Calculated properties

Crystal; System; Method; Remark; Core-level In 3d binding-energy shift (relative to its element's mean in the defect-free film) [eV]
reduced-density amorphous InGaZnO4 (ρ = 5.24 g cm⁻³); "In atom (neighbours O at 2.02, 2.05, 2.15, 2.19 and 2.26 Å; nearest metal Ga at 2.88 Å), quenched, defect-free, sample ID 6"; HSE06 ΔSCF on r2SCAN geometries; "not checked against measurements; a learned potential made the glass"; 0.24